DFT results

[rev-vdW-DF2] the reaction AlH3(N(CH3)3)* → AlH2(N(CH3)3)* + H* on Al/Ni-terminated NiAl(110): stretched Al-H bond length in the TS geometry (bond breaking) = 2.33 Å, ν_imag of the transition state (magnitude, slab frozen) = 309 1/cm, Bader charge on the adsorbate in the transition state (net) = 0.37 e, change in forward activation energy on including zero-point energy = -0.05 eV
[harmonic transition-state theory on r2SCAN+rVV10//rev-vdW-DF2] elementary step CCHCHCHC* + * → CCHCCHC* + H* on Ni(111) (remark: the same calculation in rev-vdW-DF2 missed its lab check on barriers): decadic logarithm of the forward rate coefficient in s⁻¹ at 200 °C = 2.5, decadic logarithm of the forward rate coefficient in s⁻¹ at 300 °C = 4.3, decadic logarithm of the forward rate coefficient in s⁻¹ at 400 °C = 5.6, 300 °C reverse rate constant per site at unit coverages, log10(k/s⁻¹) = 8.4
[DD-PBE0] N on O's site in amorphous InGaZnO4, at an O site originally bonded to Ga at 1.90 Å, Zn at 2.13 Å, In at 2.18 Å, In at 2.25 Å, Fermi level at the conduction band minimum, against ½N2 and ½O2 (remark: a learned potential made the glass; not checked against measurements, and a related check on crystals missed; a single hole may be bound too weakly; one site in one model): formation energy of the defect in the 0 charge state = 4.84 eV
[rev-vdW-DF2] otherwise H-saturated Si(110) surface, band of the Si-H stretch of SiH bonded to Ge and two Si (one mode per cell) at the reacting site before the step SiH2Cl2(g) → SiHCl2* + H* (at two bonded surface atoms (bare Ge and bare Ge)), supercell cross-section 1.3 nm²: harmonic wavenumber = 2049 1/cm
[rev-vdW-DF2//r2SCAN+rVV10] amorphous HfO2 with a starting OH coverage of 6.7 nm⁻² and an adsorbed HCl loading of 1.7 nm⁻², reaction HCl(g) → HCl(surface, split or whole), 1.20 nm^2 surface supercell (remark: not checked against measurements; one patch of a glass that a learned potential made): mean energy of reaction for building up this coverage from zero = -1.36 eV, mean ΔE_rxn from 0.8 nm⁻² up to this coverage = -1.14 eV
[r2SCAN] amorphous In-Ga-Zn oxide (In:Ga:Zn = 1:1:4), O atom (bonded to 4 Zn; 3.17 Å from the defect) at an O vacancy holding two H (charge 0; as two H on metals; the missing O was bonded to 1 Ga and 2 Zn; nearest metals Zn at 1.8 Å, Zn at 1.9 Å, Ga at 2.4 Å, Zn at 3.3 Å and Ga at 3.3 Å) (remark: such values missed their lab check; a learned potential made the glass): ¹⁷O quadrupole coupling constant (C_Q) = 1.59 MHz, quadrupolar asymmetry parameter ηQ = 0.15
[LDA] antipolar orthorhombic Pbca ZrO2 with a gadolinium cation fraction of 6.25% and a compensating oxygen-vacancy concentration of 1.56% of O sites, stress-free, Zr30Gd2O63 SQS supercell, one configuration (remark: not checked against measurements): E − E_Pca2_1 = -7.9 meV per formula unit
[HSE06 on r2SCAN geometries] amorphous In-Ga-Zn oxide (In:Ga:Zn = 3:1:2), Zn atom (bonded to 5 O; 3.02 Å from the defect) at interstitial H (charge -1; as H on metal; nearest metals In at 1.8 Å, Zn at 1.8 Å, In at 2.8 Å, Zn at 2.8 Å and Zn at 3.0 Å) (remark: such values missed their lab check; a learned potential made the glass; usually not the lowest form at this charge; includes a lasting rearrangement of the glass): zinc-67 quadrupolar coupling C_Q = 28.6 MHz
[scalar-relativistic r2SCAN] hydrogen–gallium neutral-atom pair in isolation, Φ = V/VC, with VC the bare-nucleus Coulomb repulsion, lowest electronic state found (remark: not checked against measurements): Coulomb screening function at an internuclear distance of 0.6 Å = 0.0535, Coulomb screening function at an internuclear distance of 0.7 Å = 0.0374, Coulomb screening function at an internuclear distance of 0.8 Å = 0.0248, Coulomb screening function at an internuclear distance of 0.9 Å = 0.0151, Coulomb screening function at an internuclear distance of 1 Å = 0.00771, Coulomb screening function at an internuclear distance of 1.1 Å = 0.00207
[LC-ωPBE-D3(BJ)/SMD//B3LYP-D4] Si–O bond rupture in the Si(NH2)3-OSiH3 cluster model of silicon oxynitride on acid hydrolysis by H3O⁺ in aqueous medium, 3 additional explicit water molecules, 1 M etchant, associative pathway, not the lowest path found (remark: this method missed its lab check): Gibbs free energy barrier at 25 °C (largest rise from the reactants or any preceding minimum) = 106.1 kJ/mol
[ωB97M-V//ωB97X-D3(BJ)] polar dissociation of an isolated Zr(SiCl3)Cl3 molecule by electron impact to isomerized Zr(SiCl3)Cl2⁺ and Cl⁻ (remark: not checked against measurements): thermochemical threshold at 0 K = 7.85 eV
[B2GP-PLYP-D3(BJ)//ωB97X-D3(BJ)] the gas-phase dissociative electron attachment e⁻ + SiMeF2 → SiMeF⁻ + F (remark: not checked against measurements): thermochemical threshold at 0 K = 4.87 eV
[HSE06 on r2SCAN geometries] am-Ga2O3, O atom (neighbours Ga at 1.82 Å (which has 4 O), Ga at 1.87 Å (5 O), Ga at 1.94 Å (5 O); 3.14 Å from the defect) at an O vacancy (charge +2; the missing O was bonded to 3 Ga; nearest metals Ga at 1.8 Å, Ga at 2.2 Å, Ga at 2.4 Å, Ga at 2.4 Å and Ga at 3.2 Å) (remark: such values missed their lab check; a learned potential made the glass; includes a lasting rearrangement of the glass; the sign means little, as η is near 1): ¹⁷O quadrupole coupling constant (C_Q) = -3.69 MHz, quadrupolar asymmetry parameter ηQ = 0.95
[rev-vdW-DF2] reaction H2* + Cl* → HCl* + H* on Ru/Si-terminated CsCl-type RuSi(110): hydrogen–hydrogen distance in the transition structure (bond being broken) = 1.17 Å, H···Cl distance in the TS geometry (bond making) = 1.51 Å, ν_imag of the transition state (magnitude, slab frozen) = 762 1/cm, Bader charge on the adsorbate in the transition state (net) = -0.34 e, change in forward activation energy on including zero-point energy = -0.09 eV
[r2SCAN] B2 RuAl (Pm-3m), Ir on Ru's site (remark: not checked against measurements): principal value of the isotropic elastic dipole tensor, P (positive = expansive) = 0.1 eV
[RPBE//rev-vdW-DF2] adlayer of MoCp on Mo/N-terminated β-Mo2N(001), cell cross-section 1.62 nm^2 (remark: not checked against measurements; lies above a mixture of thinner and denser layers in rev-vdW-DF2): adlayer formation energy per adsorbate at 1.2/nm², with bulk Mo, gaseous CH4 and gaseous H2 as reference states = 6.57 eV, adlayer formation energy per adsorbate at 2.5/nm², with bulk Mo, gaseous CH4 and gaseous H2 as reference states = 6.57 eV